Calculated properties

formula	case	theory	remark	result
aqueous-phase Si–N bond cleavage of Si(OSiH3)2(NH2)–NHSiH3 (silicon oxynitride cluster) by HF alongside HCl	3 further explicit waters, etchant at 1 mol/L, its parts already together, associative path	ωB97M-V/C-PCM//B3LYP-D4	this method missed its lab check; probably overstates the barrier, as another protonated group would leave first; another path, with a much lower barrier, may be taken instead; ωB97M-V's Si-N barriers are far below those from measured etch rates	largest free energy barrier at 25 °C measured from the reactants or any preceding minimum 29.7 kJ mol⁻¹; base-10 logarithm of the per-bond Eyring rate in s⁻¹ at 25 °C and a pre-associated etchant concentration of 1 mol L⁻¹ 7.6
ScF2(H2O)–OSc(OH)2(H2O) + H3O⁺(aq) (Sc–O acid hydrolysis, Sc2O3 cluster model)	3 further explicit waters, etchant at 1 mol/L, hydrolysis	r²SCAN-D4/SMD//B3LYP-D4	this method missed its lab check; the metal has fewer neighbors than in many solids, so may react far more easily than its film; the metal may hold too few waters; ωB97M-V's barriers on metals are below measured ones; forms with a further bridge, which can be much lower, were left out	largest free energy barrier at 25 °C measured from the reactants or any preceding minimum 42.3 kJ mol⁻¹; log10 k (Eyring, per bond, k in s⁻¹, 25 °C, 1 M etchant) 5.4